Computed values

HSE06 predicts that As substituting for Si in WTi2C2Si [No. 194] (1 out of 8) has an electronic DOS in a window of about ±0.4 eV centered on the Fermi energy of 0.329 states/eV per atom.

r²SCAN-L gives Pb substituting for In in Ta4InC3 [P63/mmc] (25% Pb) an electronic DOS in a window of about ±0.4 eV centered on the Fermi energy of 0.308 states/eV per atom.

rev-vdW-DF2 predicts that TaRhCu2Ni2 [No. 44] has an electronic DOS in a window of about ±0.4 eV centered on the Fermi energy of 0.750 states/eV per atom and a mixing enthalpy with respect to F-43m TaRhNi4 and F-43m TaRhCu4 of 10.80 meV per atom.

LDA predicts that Hg substituting for In in Bi2Te3-type indium(III) telluride (1 out of 14) has an electronic DOS in a window of about ±0.4 eV centered on the Fermi energy of 0.443 states/eV per atom.